Calculated properties

[PBEsol] orthorhombic SnSrBa (#62): atomic volume = 39.6 Å³/atom
[r2SCAN+rVV10] tetragonal CuYAs2 (#129): mass density = 6.79 g/cc, energy above the convex hull of competing phases = -41 meV/atom, cohesive energy = 4.61 eV/atom, N(E_F) = 0.19 per eV per atom
[r2SCAN+rVV10] rhombohedral Bi3SrBa6KTe3(02-21) (#146): surface energy γ = 0.56 J/m2
[HSE06] monoclinic BeSi4O9 (#9): calculated band gap = 7.44 eV
[r2SCAN] triclinic Bi4La2O9 (#2): atomic volume = 17.7 Å³/atom
[r2SCAN+rVV10] orthorhombic Cd2MgSe3(100) (#44): surface energy γ = 0.53 J/m2
[r2SCAN+rVV10] tetragonal Al4SrK2Si4 (#139): weighted surface energy of the Wulff shape = 0.36 J/m2, relative area of the most exposed facet family in the Wulff construction = 64 %, flatness of the equilibrium crystal shape = 3.89, elongation of the crystal's equilibrium form = 1, particle sphericity from the Wulff construction = 0.69, 5 nm particle formation energy = -0.128 eV/atom
[HSE06 with spin-orbit coupling] tetragonal Cd3TeI4 (#119): E_g,dir − E_g (HSE06+SOC) = 0.00 eV, spin–orbit lowering of the HSE06 gap E_g = 0.31 eV
[r2SCAN] hexagonal Pa3Si (#194): net magnetic moment μ = 0.00 μB per atom
[r2SCAN] ZrTa5C5 (C2/m): atomic volume = 12.2 Å³/atom
[r2SCAN] Er6Ge2SiS14 (P3): mass density = 5.65 g/cc
[r2SCAN] tetragonal SrB2C2 (#127): mass density = 3.72 g/cc, cohesive energy = 6.25 eV/atom, N(E_F) = 0.077 per eV per atom
[r2SCAN] HoCuIn (P-62m), (20-21) surface: surface energy γ = 1.31 J/m2
[r2SCAN] trigonal Th3Ga3CsTe3(0001) (#162), another cut: surface energy γ = 0.44 J/m2
[r2SCAN+rVV10, harmonic] tetragonal BaP2F12 (#115): softest optical mode frequency at the Γ point (r2SCAN, negative for an unstable mode) = 56 1/cm, r2SCAN maximum zone-center phonon frequency without the nonanalytic correction = 886 1/cm, lowest phonon frequency at cell-doubling wave vectors from r2SCAN (negative values denote imaginary modes) = -27 1/cm, largest imaginary phonon frequency (r2SCAN, given as negative, 0 if none) = -27 1/cm, upper limit of the r2SCAN phonon spectrum = 952 1/cm
[r2SCAN] orthorhombic ordered Mg0.2Zn0.8Se (#31): atomic volume = 22.4 Å³/atom
[r2SCAN] hexagonal LiSiB(11-20) (#187): electron work function = 3.46 eV
[r2SCAN+rVV10] orthorhombic In2Cs2SiP4 (#72): bulk modulus = 32 GPa
[r2SCAN] tetragonal NiTaB2 (#141): modulus of rigidity (G) = 204 GPa, modulus of elasticity in tension = 502 GPa
[r2SCAN] monoclinic HgNa2GeO4 (#15): net magnetic moment μ = 0.00 μB per atom
[r2SCAN] tetragonal Cu3AgBa4S4F4(110) (#111): surface energy γ = 0.73 J/m2
[r2SCAN] CaSi2S5 (C2/m): mass density = 2.06 g/cc, energy above the convex hull of competing phases = 96 meV/atom, cohesive energy = 4.38 eV/atom
[r2SCAN] Ta2Co2AlGe (P-4m2): atomic volume = 15.4 Å³/atom
[r2SCAN] monoclinic V11S20 (#12): mass density = 2.82 g/cc, energy above the convex hull of competing phases = 45 meV/atom, cohesive energy = 4.63 eV/atom, N(E_F) = 0.24 per eV per atom
[r2SCAN] cubic Fe4Ti3Si (#229): weighted surface energy of the Wulff shape = 2.95 J/m2, flatness of the equilibrium crystal shape = 1, elongation of the crystal's equilibrium form = 1, particle sphericity from the Wulff construction = 0.95, 5 nm particle formation energy = -0.049 eV/atom
[r2SCAN+U] monoclinic VNi4Mg13O18 (#12): modulus of rigidity (G) = 127 GPa, modulus of elasticity in tension = 308 GPa
[r2SCAN] monoclinic Si33C31 (#6): net magnetic moment μ = 0.00 μB per atom
[r2SCAN+U] trigonal Co2CuO4H (#150), face: (2 1 1): relative area of the most exposed facet family in the Wulff construction = 54 %, elongation of the crystal's equilibrium form = 1
[r2SCAN] hexagonal Al5C3N(21-30) (#194): surface energy γ = 1.94 J/m2
[r2SCAN] RbYSe2 (P63/mmc), no spin: mass density = 4.49 g/cc, cohesive energy = 4.52 eV/atom
[r2SCAN] monoclinic In2Na2Te3 (#12), neutral Te vacancy (V_Te), Te-rich: energy of formation = 2.01 eV
[r2SCAN] tetragonal Ni2CoW(112) (#139): electron work function = 5.14 eV